amorphous InGaZnO4, In atom (bonded to 6 O at 2.15 to 2.24 Å), defect-free, quenched sample 7
functional: DFT (r2SCAN)
remark: such values missed their lab check, which had only other elements; a learned potential made the glass
¹¹⁵In quadrupole coupling C_Q (eQV_zz/h): 90 MHz
asymmetry parameter η of the electric field gradient tensor: 0.78

a free-standing (110) film of 10 cation layers cut from polar orthorhombic (Pca21) HfO2, polar axis c, bare
functional: r²SCAN+rVV10
remark: not checked against measurements; the k-mesh can miss a band edge
ionisation potential averaged over the two faces: 5.85 eV
Eea averaged over the two sides: 1.60 eV
calculated band gap (counting any surface states): 4.25 eV

C (space group Fd-3m), vacancy of C next to interstitial H, charge 0, spin 3/2, about C3v symmetry, nucleus: C with 4 C at 1.54 Å, 2.52 Å from the atom with the most spin, mean of 3 alike, the higher in isotropic coupling's size of 2 such
functional: DD-PBE0 on HSE06 geometries
remark: a state with opposed spins is lower; not HSE06's ground state
A_iso(¹³C): 3.96 MHz
b(¹³C) (where A∥ = a + 2b): -0.43 MHz
atomic spin population (Voronoi partitioning): 0.014 electrons

reactant complex of the gas-phase reaction Hf(CH3O)3Cp + Si(OH)2(OSiH3)2 → Hf(OSi(OH)(OSiH3)2)(CH3O)3 + CpH, singlet; second reactant: a molecular model of a geminal silanol; surface modeled: silica
functional: PW6B95-D3(BJ)//ωB97X-D3(BJ)
remark: not checked against measurements
H − H(separated reactants) at 298 K: -62.2 kJ/mol

MFM capacitor at V = 0 (film: Pca21 HfO2 (001), both electrodes: TiN (111) with Ti termination), NaCl-type TiN strained onto a film of 8 cation planes, sharp-interface monodomain model, polarization relative to the cubic CaF₂-type structure
functional: r²SCAN+rVV10
remark: not checked against measurements
Ez in the film (+z along the out-of-plane polarization): 0.0 MV/cm

dissociation of VO2 into VO and O in the gas phase
functional: B2GP-PLYP-D3(BJ)//ωB97X-D3(BJ)
remark: not checked against measurements
bond dissociation energy at 0 K: 5.75 eV

rutile MgF2 (space group P42/mnm), P on Mg's site
functional: r²SCAN with HSE06 band edges
remark: the host's gap may be too narrow
(1+/0) level relative to the valence band maximum: 6.10 eV
(1+/0) level's depth below the conduction band minimum: 3.36 eV

a shorted capacitor of wurtzite GaN (0001) between N-ended NbN(111) electrodes, 8 cation planes thick, rock-salt NbN strained to fit the film, abrupt single-domain model
functional: PBEsol in Quantum ESPRESSO on r²SCAN+rVV10 geometries
remark: the same calculation in HSE06 missed its lab check; in GaN, electron barriers came out too high and hole barriers too low
electron Schottky barrier height with polarization pointing away from the interface: 1.24 eV
n-type SBH (polarization into the interface): 0.88 eV
hole barrier height for polarization directed away from the interface: 0.70 eV
depth of the valence-band maximum below the electrode Fermi level (P toward the interface): 1.06 eV